r²SCAN with a full core hole predicts that an O atom (neighbours Ga at 1.84 Å (which has 4 O), Ga at 1.87 Å (4 O), Ga at 1.88 Å (4 O); 2.55 Å from the defect) at an O vacancy (charge 0; the missing O was bonded to 3 Ga; nearest metals Ga at 1.4 Å, Ga at 1.7 Å, Ga at 2.4 Å, Ga at 3.5 Å and In at 3.6 Å) in amorphous In-Ga-Zn oxide (In:Ga:Zn = 1:4:1) (1 eV broadening, energy scale calibrated to ZnO's measured peak) (remark: such values missed their lab check; a learned potential made the glass) has an onset energy of the oxygen K-edge NEXAFS spectrum at the 0.25 Mb level of 533.22 eV, a centroid energy of the O K-edge absorption spectrum between 528 and 548 eV of 538.77 eV and a photon energy at the only peak of the oxygen K-edge X-ray absorption spectrum of 535.4 eV.
r²SCAN with a full core hole predicts that an O atom (neighbours Ga at 1.93 Å (which has 4 O), Ga at 1.97 Å (4 O), Zn at 2.05 Å (4 O), Ga at 2.08 Å (4 O); 2.69 Å from the defect) at an O vacancy (charge +2; the missing O was bonded to 2 Ga and 2 Zn; nearest metals Ga at 2.1 Å, Zn at 2.4 Å, Zn at 2.8 Å, Ga at 3.0 Å and Zn at 3.4 Å) in amorphous Ga-Zn oxide (Ga:Zn = 1:2) (1 eV broadening, energy scale calibrated to ZnO's measured peak) (remark: such values missed their lab check; a learned potential made the glass; includes a lasting rearrangement of the glass) has an onset energy of the oxygen K-edge NEXAFS spectrum at the 0.25 Mb level of 533.05 eV, a centroid energy of the O K-edge absorption spectrum between 528 and 548 eV of 538.51 eV, an O K-edge XANES peak energy (peak 1 of 3) of 534.8 eV, an E_peak (O K-edge XAS, 2nd of 3 peaks) of 537.3 eV and a position of the 3rd of 3 oxygen K-edge X-ray absorption peaks of 545.8 eV.
LAK with a full core hole on r²SCAN geometries gives an O atom (of a hydroxyl; neighbours Zn at 2.04 Å (which has 4 O), In at 2.20 Å (6 O), Zn at 2.25 Å (4 O); H at 0.965 Å; 0.97 Å from the defect) at interstitial H (charge +1; as a hydroxyl; nearest metals Zn at 2.6 Å, In at 2.7 Å, Zn at 2.8 Å, In at 2.9 Å and In at 3.2 Å) in amorphous indium zinc oxide with an atomic In:Zn ratio of 5:1 (1 eV broadening, energy scale calibrated to ZnO's measured peak) (remark: such values missed their lab check; a learned potential made the glass) an onset energy of the oxygen K-edge NEXAFS spectrum at the 0.25 Mb level of 533.00 eV, a centroid energy of the O K-edge absorption spectrum between 528 and 548 eV of 538.99 eV, an O K-edge XANES peak energy (peak 1 of 3) of 535.6 eV, an E_peak (O K-edge XAS, 2nd of 3 peaks) of 538.0 eV and a position of the 3rd of 3 oxygen K-edge X-ray absorption peaks of 545.6 eV.
LAK with a full core hole on r²SCAN geometries predicts that an O atom (neighbours Ga at 1.89 Å (which has 4 O), In at 2.13 Å (5 O), In at 2.27 Å (5 O), In at 2.32 Å (5 O)) in amorphous In-Ga-Zn oxide (In:Ga:Zn = 2:2:1) (defect-free, quenched sample 7, 1 eV broadening, energy scale calibrated to ZnO's measured peak) (remark: such values missed their lab check; a learned potential made the glass) has an onset energy of the oxygen K-edge NEXAFS spectrum at the 0.25 Mb level of 531.97 eV, a centroid energy of the O K-edge absorption spectrum between 528 and 548 eV of 538.50 eV, an O K-edge XANES peak energy (peak 1 of 3) of 533.8 eV, an E_peak (O K-edge XAS, 2nd of 3 peaks) of 538.1 eV and a position of the 3rd of 3 oxygen K-edge X-ray absorption peaks of 540.2 eV.
r²SCAN with a full core hole predicts that an O atom (neighbours Ga at 1.84 Å (which has 4 O), Ga at 1.85 Å (4 O), Zn at 1.98 Å (4 O)) in amorphous gallium zinc oxide with an atomic Ga:Zn ratio of 1:1 (defect-free, quenched sample 1, 1 eV broadening, energy scale calibrated to ZnO's measured peak) (remark: such values missed their lab check; a learned potential made the glass) has an onset energy of the oxygen K-edge NEXAFS spectrum at the 0.25 Mb level of 532.79 eV, a centroid energy of the O K-edge absorption spectrum between 528 and 548 eV of 538.81 eV, an O K-edge XANES peak energy (peak 1 of 3) of 534.9 eV, an E_peak (O K-edge XAS, 2nd of 3 peaks) of 537.0 eV and a position of the 3rd of 3 oxygen K-edge X-ray absorption peaks of 545.9 eV.
r²SCAN with a full core hole gives an O atom (neighbours Ga at 1.87 Å (which has 5 O), In at 2.10 Å (5 O), In at 2.17 Å (6 O), In at 2.47 Å (6 O)) in amorphous indium gallium oxide with an atomic In:Ga ratio of 1:2 (defect-free, quenched sample 5, 1 eV broadening, energy scale calibrated to ZnO's measured peak) (remark: such values missed their lab check; a learned potential made the glass) an onset energy of the oxygen K-edge NEXAFS spectrum at the 0.25 Mb level of 532.05 eV, a centroid energy of the O K-edge absorption spectrum between 528 and 548 eV of 538.73 eV, an O K-edge XANES peak energy (peak 1 of 3) of 533.5 eV, an E_peak (O K-edge XAS, 2nd of 3 peaks) of 539.3 eV and a position of the 3rd of 3 oxygen K-edge X-ray absorption peaks of 543.4 eV.
r²SCAN with half a core hole gives an O atom (of a hydroxyl; neighbours Ga at 1.88 Å (which has 4 O), Ga at 1.95 Å (5 O); H at 1.011 Å; 1.01 Å from the defect) at interstitial H (charge +1; as a hydroxyl; nearest metals Ga at 2.3 Å, Ga at 2.5 Å, Ga at 2.5 Å, Ga at 2.9 Å and Zn at 3.0 Å) in non-crystalline In–Ga–Zn oxide with [In]:[Ga]:[Zn] = 2:3:1 (1 eV broadening, energy scale calibrated to ZnO's measured peak) (remark: such values missed their lab check; a learned potential made the glass; includes a lasting rearrangement of the glass) an onset energy of the oxygen K-edge NEXAFS spectrum at the 0.25 Mb level of 533.91 eV, a centroid energy of the O K-edge absorption spectrum between 528 and 548 eV of 540.84 eV, an O K-edge XANES peak energy (peak 1 of 3) of 536.3 eV, an E_peak (O K-edge XAS, 2nd of 3 peaks) of 539.0 eV and a position of the 3rd of 3 oxygen K-edge X-ray absorption peaks of 541.7 eV.
r²SCAN with half a core hole gives an O atom (neighbours Ga at 1.88 Å (which has 4 O), Zn at 1.94 Å (4 O), Zn at 2.00 Å (4 O), Zn at 2.01 Å (4 O)) in amorphous gallium zinc oxide with an atomic Ga:Zn ratio of 1:5 (defect-free, quenched sample 7, 1 eV broadening, energy scale calibrated to ZnO's measured peak) (remark: such values missed their lab check; a learned potential made the glass) an onset energy of the oxygen K-edge NEXAFS spectrum at the 0.25 Mb level of 532.82 eV, a centroid energy of the O K-edge absorption spectrum between 528 and 548 eV of 539.07 eV and a photon energy at the only peak of the oxygen K-edge X-ray absorption spectrum of 538.3 eV.